First-principles data

## bare Cu(111) versus amorphous SiO2 with 4.1 OH per nm², initial uptake of RuO4 after the inhibitor pyrrole (100 Pa; a layer with a one-molecule gap in each cell wherever it stays), precursor at 10 Pa
transition-state theory on optB88-vdW//r2SCAN+rVV10 (no better than guessing on published processes) results
remark: r2SCAN+rVV10 missed its lab check on sticking probabilities; first steps on ideal surfaces, not a film's selectivity; one patch of a glass that a learned potential made; the limits are for a further step that takes 1 s or no time; the slab has a lower form; this approach missed its lab check on selectivity; uptake on Cu(111) is rough; uptake on SiO2 is rough
lower limit of log10 of the uptake rate on Cu(111) over that on SiO2 (150 °C): 10.1
lower limit of log10 of the uptake rate on Cu(111) over that on SiO2 (250 °C): 9.0
lower limit of log10 of the uptake rate on Cu(111) over that on SiO2 (350 °C): 8.2
upper limit of log10 of the uptake rate on Cu(111) over that on SiO2 (150 °C): 22.2
upper limit of log10 of the uptake rate on Cu(111) over that on SiO2 (250 °C): 21.1
upper limit of log10 of the uptake rate on Cu(111) over that on SiO2 (350 °C): 20.3